Computed values

Within r²SCAN, Ca3MoO6 [C2/m] is found to have a bulk modulus K of 128 GPa.